Crystal & Symmetry & Case & Theory & Remark & Long-time d-shell moment in the paramagnet (maximum over sites) [μB] & Highest instantaneous on-site magnetic moment of the d electrons [μB] \\
\hline
rock-salt CrN & Fm-3m, no. 225 & substitutional Sc on the Cr site (Sc$_{\mathrm{Cr}}$), site fraction 1/16 & PBEsol+DMFT & not the ground state & 2.791 & 3.011 \\